DFT results

Hg₈ZnTe₉ in C2, #5 by r²SCAN → electronic permittivity by r2SCAN 14.10
Nb₃Ir₅ in I4/mmm, #139 by r²SCAN → bulk modulus 306 GPa
CdIn₃₀TcSe₄₀S₈ in P1, #1 by r²SCAN+rVV10 (remark: the magnetic order is undecided) → largest atomic moment 2.00 μB
InGa2AsSe3 in Pmm2 by HSE06 → theoretical least direct gap 1.27 eV, theoretical band gap with spin-orbit coupling 1.24 eV
Sr₃Cd₂As₂Se₂ in R3̄m, #166 by HSE06 → theoretical band gap 1.58 eV
Co₃Sn₇ in Im3̄m, #229, (100) slab, spin polarisation off by r²SCAN → surface energy 0.54 J/m2
Al2WO6 in P42/mnm by r²SCAN → density 6.40 g/cm³, energy above competing phases 13 meV/atom, cohesive energy 6.43 eV/atom
Rb₉Mg₃H₁₄F in I4/mcm, #140 by derived from HSE06, and from the study of self-trapping (r²SCAN, with the carrier's self-interaction removed), with any spin-orbit correction → theoretical band gap, with any spin-orbit shift, less the depth of the self-trapped hole's level 0.85 eV
Ba₃GeTe₅ in I4/mcm, #140, neutral Ge-site vacancy, Ge-rich by r²SCAN+rVV10 → formation energy 1.42 eV
RbHfO₃ in Pm3̄m, #221 by r²SCAN → magnetic moment 0.20 μB/atom
ReIrAl₃ in Cmcm, #63 by r²SCAN → volume 13.9 Å³/atom
Ra₂CeOsO₆ in Fm3̄m, #225 by r²SCAN → shear modulus 66 GPa, Young's modulus 172 GPa
TiTaReAu in P4/nmm, #129 by r²SCAN → bulk modulus 220 GPa
pyrochlore indium disilicate by r²SCAN → density 6.30 g/cm³, cohesive energy 5.49 eV/atom [experiment: In2Si2O7 (C2/m): density 5112 kg/m³, or 5.112 g/cm³]
Gd₇Cu₁₆FeO₃₂ in P2, #3 by r²SCAN+U → theoretical band gap 0.38 eV
Ba₅Ga₂ in Ibam, #72, (301) slab by r²SCAN+rVV10 → work function 2.40 eV